Pca2_1 Hf<sub>0.5</sub>Zr<sub>0.5</sub>O<sub>2</sub> (100) slab in vacuum (6 cation layers), polar axis c, Hf and Zr in alternate planes, 1×2 cell, bare, doped with 1 Ta for Hf and 1 N for O per 51 Å² cell, dopants in the second cation layer at the face with the lower vacuum level before doping; r²SCAN+rVV10 (remark: not checked against measurements; the doped film is only metastable); shortest Ta–N distance: 1.94 Å; mean bond-vector change far from the dopant atoms: 0.01 Å